Calculated properties

| crystal | space group | method | net magnetic moment μ [μB per atom] |
|---|---|---|---|
| SrHgCd | P6_3/mmc | r²SCAN | 0.00 |